Calculations on a (1 1 0) slab of In$_{5}$Y$_{4}$Ba (P4/mmm, no. 123) (film thickness 8.0 Å) with DFT (PBEsol) yield a density of states within about 0.2 eV of the Fermi level of 0.981 states/eV per atom.
Calculations on the (110) surface of RhPt4Al5 (P4/m) (19.1 Å film) with DFT (PBEsol) yield a density of states within about 0.2 eV of the Fermi level of 0.381 states/eV per atom.